First-principles data

r2SCAN meta-GGA gives CaNiGe2 (Cmcm) a bulk modulus K of 85 GPa.
r2SCAN meta-GGA gives Sr2CuFeO3S (P4/nmm) a bulk modulus K of 101 GPa.
r2SCAN meta-GGA gives SrTiGeO5 (P2_1/c) a bulk modulus K of 115 GPa.
r2SCAN meta-GGA gives Sc6Ir2O (P2_1/c) a bulk modulus K of 96 GPa.
r2SCAN meta-GGA gives Na3V4O12 (P1) a bulk modulus K of 61 GPa.
r2SCAN meta-GGA gives Cu2ZnSiTeS3 (Pmn2_1) a bulk modulus K of 76 GPa.
r²SCAN+rVV10 gives HfTi4Te10 (C2/m) a bulk modulus K of 30 GPa.
r2SCAN meta-GGA predicts that alpha-PbO2-type ZnF2 has a bulk modulus K of 110 GPa. Experiment gives ZnF2 (rutile, P42/mnm) a bulk modulus of 110.54 GPa (298 K, adiabatic, Hill average of single-crystal constants, ultrasonic pulse).